DFT results

Calculations on cubic GdNi₂O₄ in Fd3̄m with r²SCAN yield a largest atomic moment of 6.81 μB, a magnetisation of 1.43 T, a size of the spin polarisation at Fermi level of 100 % and a lead of parallel spins over the best other order of 10 meV per magnetic atom.
With r²SCAN, we obtain for cubic Fe₃Rh in Fm3̄m a largest atomic moment of 3.12 μB, a magnetisation of 2.22 T, a size of the spin polarisation at Fermi level of 36 % and a lead of parallel spins over the best other order of 230 meV per magnetic atom. In the lab, Fe0.75Rh0.25 (alloy) shows a saturation moment per atom of 2.39 μB (0 K).
With HSE06, we obtain for trigonal MgMnTeO₆ in P312 a largest atomic moment of 2.59 μB, a magnetisation of 0.00 T and a lead of parallel spins over the best other order of -3 meV per magnetic atom.
Calculations on monoclinic Cs₆MnHfO₆ in P2₁ with r2SCAN+U (remark: the magnetic order is undecided) yield a largest atomic moment of 3.88 μB, a magnetisation of 0.00 T and a lead of parallel spins over the best other order of 0.0 meV per magnetic atom.
With HSE06, we obtain for tetragonal Cu₃BSe₄ in I4̄2m a largest atomic moment of 0.10 μB and a magnetisation of 0.03 T.
Calculations on cubic Ac₂Nb₂O₇ in Fd3̄m with r²SCAN yield a largest atomic moment of 0.63 μB, a magnetisation of 0.14 T, a size of the spin polarisation at Fermi level of 100 % and a lead of parallel spins over the best other order of 27 meV per magnetic atom.
Calculations on tetragonal SrPt₂O₄ in P4₂/mmc with r²SCAN yield a largest atomic moment of 0.24 μB, a magnetisation of 0.00 T, a size of the spin polarisation at Fermi level of 0.00 % and a lead of parallel spins over the best other order of -6 meV per magnetic atom.
Calculations on Li5V2Fe4C2F5 in P4/nmm with r²SCAN yield a largest atomic moment of 2.81 μB and a size of the spin polarisation at Fermi level of 38 %.